Calculated properties

## OH-terminated amorphous SiO₂ (4.1 OH nm⁻²), band of the bend of OH bonded to Si (the highest in wavenumber of 3 such; one mode per cell) at the reacting site before the step O-H* + SiMe3(NEt2) → O-SiMe2(NEt2)* + CH4, 1.5 nm² supercell
DFT-PBEsol results
remark: such values missed their lab check in r2SCAN+rVV10; one small patch, and a learned potential made the glass
harmonic wavenumber: 1176 cm-1